DFT results

K2BaMo2O8 (potassium barium molybdenum oxide) (space group R-3m), valence-band holes
functional: r2SCAN with spin–orbit coupling
remark: The holes are so heavy that they may hop rather than move in bands, which the calculation assumes
absolute Seebeck coefficient S(T = 300 K) at doping level N = 1e+18 cm⁻³: 718 uV/K
absolute Seebeck coefficient S(T = 300 K) at doping level N = 1e+19 cm⁻³: 520 uV/K
absolute Seebeck coefficient S(T = 300 K) at doping level N = 1e+20 cm⁻³: 324 uV/K
absolute Seebeck coefficient S(T = 300 K) at doping level N = 1e+21 cm⁻³: 148 uV/K

In2(CN2)3 (space group R-3c), conduction electrons
functional: r2SCAN with spin–orbit coupling
absolute Seebeck coefficient S(T = 300 K) at doping level N = 1e+18 cm⁻³: -485 uV/K
absolute Seebeck coefficient S(T = 300 K) at doping level N = 1e+19 cm⁻³: -289 uV/K
absolute Seebeck coefficient S(T = 300 K) at doping level N = 1e+20 cm⁻³: -118 uV/K
absolute Seebeck coefficient S(T = 300 K) at doping level N = 1e+21 cm⁻³: -30 uV/K

Ag2CuSbS4 (space group I-42m), conduction electrons
functional: r2SCAN with spin–orbit coupling
remark: The undoped crystal's own electrons and holes change the coefficient by 10 μV/K or more up to 10¹⁸ per cm³ at 300 K, up to 10¹⁹ at 600 K and up to 10²⁰ at 900 K, and the second set's often at heavier doping and lower temperature too. Those values hang on the gap, and on giving electrons and holes the same relaxation time. r2SCAN usually makes a gap too narrow. HSE06 gives these bands a gap of 0.68 eV
absolute Seebeck coefficient S(T = 300 K) at doping level N = 1e+18 cm⁻³: -81 uV/K
absolute Seebeck coefficient S(T = 300 K) at doping level N = 1e+19 cm⁻³: -75 uV/K
absolute Seebeck coefficient S(T = 300 K) at doping level N = 1e+20 cm⁻³: -73 uV/K

B2 CdO, conduction electrons
functional: r2SCAN with spin–orbit coupling
remark: The undoped crystal's own electrons and holes change the coefficient by 10 μV/K or more up to 10²⁰ per cm³ at 300 K, up to 10²⁰ at 600 K and up to 10²⁰ at 900 K, and the second set's often at heavier doping and lower temperature too. Those values, of which some even have their sign reversed, hang on the overlap, and on giving electrons and holes the same relaxation time. r2SCAN can close a real gap. HSE06 gives these bands no gap
absolute Seebeck coefficient S(T = 300 K) at doping level N = 1e+18 cm⁻³: 13 uV/K
absolute Seebeck coefficient S(T = 300 K) at doping level N = 1e+19 cm⁻³: 12 uV/K
absolute Seebeck coefficient S(T = 300 K) at doping level N = 1e+20 cm⁻³: 1 uV/K

CaSn2F6 (calcium tin fluoride) (space group P-1), conduction electrons
functional: HSE06 with spin–orbit coupling
absolute Seebeck coefficient S(T = 300 K) at doping level N = 1e+18 cm⁻³: -548 uV/K
absolute Seebeck coefficient S(T = 300 K) at doping level N = 1e+19 cm⁻³: -351 uV/K
absolute Seebeck coefficient S(T = 300 K) at doping level N = 1e+20 cm⁻³: -163 uV/K
absolute Seebeck coefficient S(T = 300 K) at doping level N = 1e+21 cm⁻³: -65 uV/K

Ag3TaSe2S2 (space group Cmm2), valence-band holes
functional: r2SCAN with spin–orbit coupling
absolute Seebeck coefficient S(T = 300 K) at doping level N = 1e+18 cm⁻³: 533 uV/K
absolute Seebeck coefficient S(T = 300 K) at doping level N = 1e+19 cm⁻³: 341 uV/K
absolute Seebeck coefficient S(T = 300 K) at doping level N = 1e+20 cm⁻³: 183 uV/K
absolute Seebeck coefficient S(T = 300 K) at doping level N = 1e+21 cm⁻³: 70 uV/K

BaTe2 (space group I4/mcm), electrons
functional: r2SCAN with spin–orbit coupling
remark: The undoped crystal's own electrons and holes change the coefficient by 10 μV/K or more up to 10¹⁸ per cm³ at 600 K and up to 10¹⁹ at 900 K, and the second set's often at heavier doping and lower temperature too. Those values hang on the gap, and on giving electrons and holes the same relaxation time. r2SCAN usually makes a gap too narrow. HSE06 gives these bands a gap of 1.06 eV
absolute Seebeck coefficient S(T = 300 K) at doping level N = 1e+18 cm⁻³: -571 uV/K
absolute Seebeck coefficient S(T = 300 K) at doping level N = 1e+19 cm⁻³: -374 uV/K
absolute Seebeck coefficient S(T = 300 K) at doping level N = 1e+20 cm⁻³: -193 uV/K
absolute Seebeck coefficient S(T = 300 K) at doping level N = 1e+21 cm⁻³: -80 uV/K

ZnC4N6 (space group Pnma), valence-band holes
functional: HSE06 with spin–orbit coupling
remark: The holes are so heavy that they may hop rather than move in bands, which the calculation assumes
absolute Seebeck coefficient S(T = 300 K) at doping level N = 1e+18 cm⁻³: 805 uV/K
absolute Seebeck coefficient S(T = 300 K) at doping level N = 1e+19 cm⁻³: 607 uV/K
absolute Seebeck coefficient S(T = 300 K) at doping level N = 1e+20 cm⁻³: 408 uV/K
absolute Seebeck coefficient S(T = 300 K) at doping level N = 1e+21 cm⁻³: 208 uV/K

TlGaSe2 (thallium gallium selenide) (space group I4/mcm), conduction electrons
functional: r2SCAN with spin–orbit coupling
remark: The undoped crystal's own electrons and holes change the coefficient by 10 μV/K or more up to 10¹⁸ per cm³ at 600 K and up to 10¹⁹ at 900 K, and the second set's often at heavier doping and lower temperature too. Those values hang on the gap, and on giving electrons and holes the same relaxation time. r2SCAN usually makes a gap too narrow. HSE06 gives these bands a gap of 0.73 eV
absolute Seebeck coefficient S(T = 300 K) at doping level N = 1e+18 cm⁻³: -379 uV/K
absolute Seebeck coefficient S(T = 300 K) at doping level N = 1e+19 cm⁻³: -192 uV/K
absolute Seebeck coefficient S(T = 300 K) at doping level N = 1e+20 cm⁻³: -65 uV/K

MgBe2S3 (magnesium beryllium sulfide) (space group Cc), conduction electrons
functional: r2SCAN with spin–orbit coupling
absolute Seebeck coefficient S(T = 300 K) at doping level N = 1e+18 cm⁻³: -380 uV/K
absolute Seebeck coefficient S(T = 300 K) at doping level N = 1e+19 cm⁻³: -191 uV/K
absolute Seebeck coefficient S(T = 300 K) at doping level N = 1e+20 cm⁻³: -62 uV/K

zinc blende AlP, valence-band holes
functional: HSE06 with spin–orbit coupling
absolute Seebeck coefficient S(T = 300 K) at doping level N = 1e+18 cm⁻³: 586 uV/K
absolute Seebeck coefficient S(T = 300 K) at doping level N = 1e+19 cm⁻³: 390 uV/K
absolute Seebeck coefficient S(T = 300 K) at doping level N = 1e+20 cm⁻³: 205 uV/K
absolute Seebeck coefficient S(T = 300 K) at doping level N = 1e+21 cm⁻³: 64 uV/K

Cu2HgSiTeS3 (space group Cm), holes
functional: r2SCAN with spin–orbit coupling
remark: The undoped crystal's own electrons and holes change the coefficient by 10 μV/K or more up to 10¹⁸ per cm³ at 600 K and up to 10¹⁹ at 900 K, and the second set's often at heavier doping and lower temperature too. Those values, of which some even have their sign reversed, hang on the gap, and on giving electrons and holes the same relaxation time. r2SCAN usually makes a gap too narrow. HSE06 gives these bands a gap of 1.21 eV
absolute Seebeck coefficient S(T = 300 K) at doping level N = 1e+18 cm⁻³: 603 uV/K
absolute Seebeck coefficient S(T = 300 K) at doping level N = 1e+19 cm⁻³: 406 uV/K
absolute Seebeck coefficient S(T = 300 K) at doping level N = 1e+20 cm⁻³: 215 uV/K
absolute Seebeck coefficient S(T = 300 K) at doping level N = 1e+21 cm⁻³: 76 uV/K